[MACE-MPA-0 (machine-learned potential)] Hf3TiIr4 [Imm2], -1.5% biaxial strain in the (100) plane, other dimensions held: total energy per atom referenced to zero strain = 11.24 meV atom⁻¹, average in-plane normal stress (+ tensile, − compressive) = -7.367 GPa
[GGA-PBEsol] InGaTe2 [I4/mcm], -1.5% uniaxial strain along [100]: total energy per atom referenced to zero strain = 0.791 meV atom⁻¹, uniaxial tensile stress (negative in compression) = -0.602 GPa
[LAK] rutile hafnium oxide, -1% biaxial strain in the (001) plane: total energy per atom referenced to zero strain = 3.700 meV atom⁻¹, average in-plane normal stress (+ tensile, − compressive) = -4.053 GPa
[r²SCAN] RbCO3 [R-3c], -1.2% biaxial strain in the (11-20) plane: total energy per atom referenced to zero strain = 0.363 meV atom⁻¹, average in-plane normal stress (+ tensile, − compressive) = -0.254 GPa